We ran r2SCAN meta-GGA on Si (space group P21/m) (at 2 GPa) and found that its min. optical phonon freq. at Γ (imag. as negative) is 80.43 1/cm.

When rhombohedral AlB₃P₄ (space group R3m, #160) is calculated with PET-MAD-S 1.6 (machine-learned potential), the min. optical phonon freq. at Γ (imag. as negative) is 108.9 1/cm.

When tetragonal TlMgRbF₄ (space group I4mm, #107) (+2.4% (001) biaxial strain, out-of-plane dimension fixed) is calculated with r2SCAN meta-GGA, the min. optical phonon freq. at Γ (imag. as negative) is 42.73 1/cm, the ⟨ε_∞⟩ is 2.549, the long-wavelength refractive index n_∞ averaged over polarisation directions is 1.597 and the birefringence (n_e − n_o) is -0.050.

When hexagonal perovskite Ta₄Ba₅O₁₅ (+0.8% axial strain in the [11̄00] direction) is calculated with HSE06 hybrid DFT, the min. optical phonon freq. at Γ (imag. as negative) is 57.72 1/cm.

When TiRhPdAg (space group Pmmm) (on the lattice of ZrRhPdAg) is calculated with HSE12, the min. optical phonon freq. at Γ (imag. as negative) is -113.0 1/cm.

We ran DFT (PBEsol) on trigonal InRaO₆I (space group P312, #149) and found that its min. optical phonon freq. at Γ (imag. as negative) is 78.06 1/cm, its ⟨ε_∞⟩ is 3.504 and its long-wavelength refractive index n_∞ averaged over polarisation directions is 1.872.

When monoclinic CdLiNaO₂ (space group C2/m, #12) (+2.25% (001) biaxial strain, out-of-plane dimension fixed) is calculated with DFT (PBEsol), the min. optical phonon freq. at Γ (imag. as negative) is 49.59 1/cm.

We ran DFT (PBEsol) on Be2Zn3CdSe2Te4 (space group C2) (-1% uniaxial strain along [100]) and found that its min. optical phonon freq. at Γ (imag. as negative) is 43.39 1/cm.

When Ba2In2O5 (space group P4/mmm) is calculated with SevenNet-l3i5 (machine-learned potential), the min. optical phonon freq. at Γ (imag. as negative) is 15.19 1/cm.

We ran SevenNet-0 (machine-learned potential) on monoclinic DyLuO₄ (space group Cm, #8) (remark: doubtful: it relaxed to a cell whose proportions differ from the given one's by over 8%) and found that its min. optical phonon freq. at Γ (imag. as negative) is 87.87 1/cm.

When monoclinic Al₂GaInN₄ (space group C2/m, #12) (12 GPa) is calculated with HSE06 hybrid DFT, the min. optical phonon freq. at Γ (imag. as negative) is 164.7 1/cm.

We ran DFT (PBEsol) on orthorhombic TaZr₃CN₃ (space group Amm2, #38) and found that its min. optical phonon freq. at Γ (imag. as negative) is 117.2 1/cm.

We ran MACE-MPA-0 (machine-learned potential) on rhombohedral TaO (space group R3̄m, #166) and found that its min. optical phonon freq. at Γ (imag. as negative) is 199.3 1/cm.

We ran r2SCAN meta-GGA on tetragonal Al₄Ni₃Fe (space group P4/mmm, #123) ((100) plane strained biaxially by -2.4%) and found that its min. optical phonon freq. at Γ (imag. as negative) is 130.4 1/cm.

We ran DFT (PBEsol) on tetragonal PtRu (space group P4/mmm, #123) and found that its min. optical phonon freq. at Γ (imag. as negative) is 163.1 1/cm.

When orthorhombic Au₂Cs₃Cl (space group Immm, #71) is calculated with vdW-DF3-opt1, the min. optical phonon freq. at Γ (imag. as negative) is 21.89 1/cm.

We ran SevenNet-l3i5 (machine-learned potential) on tetragonal InYOSe₂ (space group P4/nmm, #129) and found that its min. optical phonon freq. at Γ (imag. as negative) is 19.83 1/cm.

When rhombohedral Al₅N₂PAs₂ (space group R3m, #160) is calculated with r2SCAN meta-GGA, the min. optical phonon freq. at Γ (imag. as negative) is 58.24 1/cm.

We ran PET-OMat-S (machine-learned potential) on tetragonal BaLi₂SbP (space group I4mm, #107) and found that its min. optical phonon freq. at Γ (imag. as negative) is 87.46 1/cm.

When WTiS2Se2 (space group R3m) is calculated with rVV10, the min. optical phonon freq. at Γ (imag. as negative) is 23.28 1/cm.

When tetragonal La₃Ba (space group P4/mmm, #123) is calculated with DFT (PBEsol), the min. optical phonon freq. at Γ (imag. as negative) is 41.60 1/cm, the phonon contribution to the basal-plane electrical resistivity at 300 K is 72.94 μΩ cm, the phonon resistivity ρ_ph parallel to c at T = 300 K is 90.66 μΩ cm, the electron-phonon coupling constant λ is 1.105 and the electron mean free path λ (300 K) is 1.831 nm.

When tetragonal AuPd₃ (space group I4/mmm, #139) is calculated with SevenNet-0 (machine-learned potential), the min. optical phonon freq. at Γ (imag. as negative) is 88.05 1/cm.

We ran vdW-DF2 on cubic VInO₄ (space group F4̄3m, #216) (keeping the InTaO₄ lattice) and found that its min. optical phonon freq. at Γ (imag. as negative) is 102.9 1/cm.

We ran HSE06 hybrid DFT on orthorhombic AgZn₃ (space group Cmmm, #65) and found that its min. optical phonon freq. at Γ (imag. as negative) is 63.57 1/cm.